Calculated properties

At the MS-PBEl level, LaCuAl (P6̄m2) (on the lattice of LaPdAl) shows an average DOS within approximately ±0.2 eV of the Fermi level of 1.183 states/eV per atom and a Fermi-surface average of v_F of 2.896 10⁵ m/s. At the r²SCAN level, MgPd5Al2 (I4/mmm) (remark: doubtful: the average over energy may be far from the value at the Fermi level itself, and can even change the other way) shows an average DOS within approximately ±0.2 eV of the Fermi level of 0.327 states/eV per atom.